{"compound": "Rb3NbO8", "space_group": "I-42m", "method": "HSE", "energy of formation [eV per atom]": -1.4}
{"compound": "PbMgSe2", "space_group": "R-3m", "system": "50% unlike-species pairs, P-1 ordering", "method": "r²SCAN", "energy of formation [eV per atom]": -1.0}
{"compound": "MnNiGa2", "space_group": "P4/mmm", "method": "MS-B86bl", "remark": "doubtful: it includes the strain energy of another functional's geometry", "energy of formation [eV per atom]": -0.3}
{"compound": "FeCoCd", "space_group": "P3m1", "method": "PET-OMat-S (machine-learned potential)", "energy of formation [eV per atom]": 0.4}
{"compound": "Rh5Au", "space_group": "P4/mmm", "method": "AM05", "remark": "doubtful: it includes the strain energy of another functional's geometry", "energy of formation [eV per atom]": 0.1}
{"compound": "anti-K2NiF4-type Ca4Bi2O", "method": "MACE-MPA-0 (machine-learned potential)", "energy of formation [eV per atom]": -1.6}
{"compound": "Ir2AgZn5", "space_group": "I4/mmm", "method": "vdW-DF3-opt1", "remark": "doubtful: it includes the strain energy of another functional's geometry", "energy of formation [eV per atom]": -0.1}
{"compound": "TiCr2Pd9", "space_group": "P4/mmm", "method": "DFT-LDA", "remark": "doubtful: it includes the strain energy of another functional's geometry", "energy of formation [eV per atom]": -0.2}
{"compound": "SrCu3InTe4", "space_group": "Ama2", "method": "revTPSS", "remark": "doubtful: it includes the strain energy of another functional's geometry", "energy of formation [eV per atom]": -0.4}
{"compound": "Gd2Pt5Si2", "space_group": "P4/mmm", "method": "r²SCAN", "energy of formation [eV per atom]": -1.1}
{"compound": "Ta2MoSe4Te2", "space_group": "P-6m2", "method": "HSE", "remark": "doubtful: it includes the strain energy of another functional's geometry", "energy of formation [eV per atom]": -0.7}
{"compound": "Hf5Ru", "space_group": "P4/mmm", "method": "BEEF-vdW", "remark": "doubtful: it includes the strain energy of another functional's geometry", "energy of formation [eV per atom]": -0.2}
{"compound": "Zn3GeS2Se2", "space_group": "Cmmm", "method": "r²SCAN", "energy of formation [eV per atom]": -0.5}
{"compound": "C4H6N4O3Se2", "space_group": "P-1", "method": "r²SCAN+D3(BJ)", "energy of formation [eV per atom]": -0.1}
{"compound": "Pd2B", "space_group": "I4/mcm", "method": "PBEsol+SOC", "remark": "doubtful: it includes the strain energy of another functional's geometry", "energy of formation [eV per atom]": -0.1}
{"compound": "In3Ga5C6", "space_group": "Pm", "method": "HSE", "remark": "doubtful: it includes the strain energy of another functional's geometry", "energy of formation [eV per atom]": 0.7}